Computed values

We ran LAK on BaAuCdGe2 [I-4m2] and found that its formation energy per atom is -0.41 eV/atom.
When cubic ZrPdCu4 [No. 216] is calculated with AM05, the formation energy per atom is -0.34 eV/atom.
When TiWAlC [P-3m1] is calculated with DFT (PBEsol), the formation energy per atom is -0.43 eV/atom.
When orthorhombic TiVGe2Si2 [No. 22] is calculated with r2SCAN+SOC, the formation energy per atom is -0.34 eV/atom.
When BaMgPd2 [R-3m] is calculated with HSE06 hybrid DFT, the formation energy per atom is -0.71 eV/atom.
When rhombohedral Ge8SSe3Te4 [No. 166] is calculated with HSE06 hybrid DFT (remark: doubtful: it includes the strain energy of another functional's geometry), the formation energy per atom is -0.07 eV/atom.
When tetragonal ZnFe7N2 [No. 139] is calculated with MS0 (remark: doubtful: it includes the strain energy of another functional's geometry), the formation energy per atom is 0.05 eV/atom.
We ran PET-OMAD-S (machine-learned potential) on half-Heusler TiIrAs and found that its formation energy per atom is -0.79 eV/atom.
We ran r2SCAN+rVV10 on orthorhombic TaWNiCu [No. 47] and found that its formation energy per atom is 0.11 eV/atom.
When rhombohedral Hf2CS [No. 160] is calculated with WC, the formation energy per atom is -1.42 eV/atom.
We ran r2SCAN meta-GGA on Na2InAlSe2S2 [C2] and found that its formation energy per atom is -1.19 eV/atom.
When cubic HfZrNi4 [No. 216] is calculated with vdW-DF, the formation energy per atom is -0.44 eV/atom.